Calculations on rhombohedral ordered In₀.₇₅Al₀.₂₅P₀.₂₅As₀.₇₅ [R3m] (uniaxial strain ∥ [1-100]: +3%) with MACE-MPA-0 (machine-learned potential) yield a strain energy per atom of 5.087 meV/atom and a tension-positive uniaxial stress of 2.028 GPa.

With GGA-PBEsol, we obtain for TaNbV3 [Cm] (at 3 GPa) (remark: without LO-TO splitting) a highest optical phonon frequency at Γ of 234 cm-1.

Calculations on orthorhombic ordered Ga₀.₂₅Al₀.₇₅Sb₀.₇₅As₀.₂₅ [Pmm2] (+1.5% (100) biaxial strain) with SevenNet-l3i5 (machine-learned potential) yield a strain energy per atom of 3.436 meV/atom and an average in-plane normal stress (+ tensile, − compressive) of 1.270 GPa.

With r²SCAN, we obtain for Ba2AgCuAl6 [R-3m] a V/N of 23.6 Å^3/atom.

With GGA-PBEsol, we obtain for tetragonal FePdOTe [P4/nmm] a DOS within ~0.2 eV of EF of 0.796 states/eV per atom, a spin polarization near the Fermi level of -37.91 %, a GH of 35.11 GPa, a Young's modulus E in the Hill approximation of 95.55 GPa, an elastic modulus C11 of 254.2 GPa and an elastic modulus C12 of 164.1 GPa.

Calculations on orthorhombic TiSiO₄ (titanium orthosilicate) [Cmmm] with revTPSS yield a harmonic mean of the directional hole effective masses of 1.748 m_0.

Calculations on Pt4Pd3Au5 [Cm] with r2SCAN+SOC yield a DOS within ~0.4 eV of EF of 0.814 states/eV per atom.

Calculations on Sr2LuPO6 [Fm-3m] (started as C2/m) with r²SCAN yield a lowest optical phonon frequency at Γ (imaginary shown as negative) of 81.31 cm-1, an ε∞ (isotropic average) of 3.817, a long-wavelength index of refraction (isotropic average) of 1.954 and an optical birefringence (extraordinary minus ordinary) of 0.000.

Calculations on rhombohedral ordered Mg₀.₂Cd₀.₂Hg₀.₆Te [R3m] with GGA-PBEsol (remark: without LO-TO splitting) yield a highest optical phonon frequency at Γ of 252 cm-1.

Calculations on cubic MgCoRuTa [F-43m] with GGA-PBEsol yield a lowest optical phonon frequency at Γ (imaginary shown as negative) of 175.1 cm-1.

Calculations on MgRuSn [Pmmm] with PET-OMat-S (machine-learned potential) yield a lowest optical phonon frequency at Γ (imaginary shown as negative) of 132.7 cm-1.

With GGA-PBEsol, we obtain for rhombohedral ordered Cd₀.₆Hg₀.₄Se₀.₂Te₀.₈ [R3m] (-1.6% (10-10) biaxial strain) (remark: without LO-TO splitting) a highest optical phonon frequency at Γ of 167 cm-1.

Calculations on tetragonal Ge₅C₃ [I-42m] (constrained to the Si₅C₃ lattice) with PBE0 yield a theoretical minimum direct band gap of 1.587 eV.

With HSE12s, we obtain for tetragonal Cu₂Pt₅Pd [I4/mmm] a theoretical energy gap of 0.00 eV.

With PET-MAD-S 1.6 (machine-learned potential), we obtain for orthorhombic ordered Rb₀.₅K₀.₅AuSe₀.₅S₀.₅ [Amm2] (-1% (001) biaxial strain) a strain energy per atom of 0.571 meV/atom and an average in-plane normal stress (+ tensile, − compressive) of -0.300 GPa.

With SevenNet-l3i5 (machine-learned potential), we obtain for tetragonal LiEu₄Ba [P4/mmm] a V/N of 44.6 Å^3/atom.

With AM05+SOC, we obtain for tetragonal ScAgS₂ [I-42d] a theoretical energy gap of 1.78 eV.

Calculations on orthorhombic ZnCu₂SiS₂Se₂ [Fmm2] (-3% (001) biaxial strain) with DD-r2SCANH yield a theoretical minimum direct band gap of 2.318 eV.

With PET-OMat-S (machine-learned potential), we obtain for monoclinic ZnSrP [C2/m] a V/N of 24.1 Å^3/atom.

Calculations on full-Heusler AuBa₂Sb (+3% (001) biaxial strain) with rSCAN yield a V/N of 37.4 Å^3/atom.

Calculations on hexagonal SnPtSc [P6₃mc] with GGA-PBEsol yield a direction-averaged Drude plasma frequency of 4.261 eV, a bare in-plane plasma frequency ωp,ab of 4.018 eV, an intraband plasma frequency ωp (E ∥ c) of 4.709 eV, a direction-averaged ρλ of 13.23 10⁻¹⁶ Ω m², a ρλ perpendicular to the c-axis of 15.86 10⁻¹⁶ Ω m² and a ρ × λ parallel to the c axis of 9.937 10⁻¹⁶ Ω m².

Calculations on tetragonal AlMg₂NaS₄ [I-42m] (+2.4% (100) biaxial strain) with HSE yield a theoretical minimum direct band gap of 4.452 eV.

With rVV10, we obtain for monoclinic ordered In₀.₇₅Ga₀.₂₅Te₀.₅Se₀.₂₅S₀.₂₅ [Cm] a GH of 11.30 GPa, a Young's modulus E in the Hill approximation of 29.25 GPa, a Γ-point frequency of the computational cell's topmost phonon branch of 260.1 cm-1, a mixing energy relative to In₃GaTe₂Se₂ and In₃GaTe₂S₂ in the Cm structure of -1.104 meV/atom and a ν (Hill average) of 0.294.

Calculations on rhombohedral CsClF₆ [R-3] (+1.6% (0001) biaxial strain) with HSE yield a theoretical minimum direct band gap of 4.598 eV.